First-principles data

We ran HSE on ZnCsI₃ (#12) and found that its unit cell dimension a is 13.51 Å, its lattice parameter b is 10.96 Å, its c is 6.411 Å, its density is 4.060 g/cc, its ⟨d_NN⟩ is 2.882 Å and its conventional-cell β is 93.47 degrees. When CaMg2PAs (P3m1) is calculated with HSE, the unit cell dimension a is 4.288 Å, the c is 7.032 Å, the density is 2.886 g/cc, the ⟨d_NN⟩ is 2.689 Å and the average distance from P to its 4 nearest neighbors is 2.598 Å.